Calculated properties

crystal & space group & functional & mean atomic volume [A^3/atom] \\
\hline
monoclinic Cs$_{2}$AsGeH & P2$_{1}$/m & r²SCAN+rVV10 & 30.8 \\